First-principles data

Within GGA-PBEsol, CoIr5Ni3 (P31m) is found to have an alloy formation enthalpy from the P-3m1 parent compounds Ir<sub>2</sub>Ni and Co<sub>2</sub>Ni of 16.38 meV atom⁻¹, a VRH Poisson's ratio of 0.267, a longitudinal wave speed c<sub>L</sub> in a polycrystal of 5.492 km s⁻¹, a polycrystalline shear wave velocity of 3.097 km s⁻¹ and a θ<sub>D</sub>^el of 440.9 K.